compound, symmetry, system, theory, remark, "electron capture barrier E_b (classical, CCD, initial charge state q = +1) [eV]"
monoclinic HfO2, P21/c, "vacancy of Hf, net spin 1 μB at charge +1 and 0 μB at charge 0", DD-r2SCAN, "the same atoms are lower as another defect; the carrier changes its orbital on the way; such barriers missed their lab check, and real ones can be far lower", 2.27